When a C atom (in C8H25N4Zr; bonded to 3 H and N; one of 8 alike) of reacted Zr(NMe2)4 (turned into C8H25N4Zr (with H from the slab, on O)) on amorphous Al2O3 with 7.2 OH per nm² (coverage 0.45 per nm²) is calculated with r²SCAN+rVV10 (remark: one small patch, and a learned potential made the glass; the surface is metastable, as it has a lower form; other products may be lower), the smallest bonded C–H distance is 1.09 Å, the max. C-H bond distance is 1.10 Å, the C–N bond length is 1.45 Å and the vertical position with respect to the top non-H surface atom prior to adsorption is 3.3 Å.
We ran r²SCAN+rVV10 on a C atom (in C2H6N; bonded to 3 H and N; one of 2 alike) of reacted ZrCp(NMe2)3 (split into C9H17FN2Zr (with F from the slab, with no bond to the surface) and C2H6N (on Si)) on α-cristobalite SiO2(101) surface with 4.9 F atoms per nm² (0.61 nm⁻² coverage) (remark: other products may be lower) and found that its smallest bonded C–H distance is 1.09 Å, its max. C-H bond distance is 1.10 Å, its C–N bond length is 1.46 Å and its vertical position with respect to the top non-H surface atom prior to adsorption is 0.8 Å.
When a C atom (in C8H25N4Sn; bonded to 3 H and N; 1.7 Å above the adsorbate-free surface's top heavy atom; one of 6 alike) of reacted Sn(NMe2)4 (turned into C8H25N4Sn (with H from the slab, on Hf and N)) on aminated monoclinic HfO2(001), with 3.8 bridging NH2 and 3.8 bridging OH per nm² (coverage 0.95 per nm²) is calculated with r²SCAN+rVV10 (remark: the surface is metastable, as it has a lower form; other products may be lower), the smallest bonded C–H distance is 1.09 Å, the max. C-H bond distance is 1.10 Å and the C–N bond length is 1.47 Å.
We ran r²SCAN+rVV10 on a C atom (in C6H18N3Si; bonded to 3 H and N; 5.1 Å above the adsorbate-free surface's top heavy atom; one of 5 alike) of reacted SiH(NMe2)3 (split into C6H18N3Si (on Ta) and H (on Ta)) on bare Ta(110) (coverage 0.81 per nm²) (remark: other products may be lower) and found that its smallest bonded C–H distance is 1.09 Å, its max. C-H bond distance is 1.10 Å and its C–N bond length is 1.45 Å.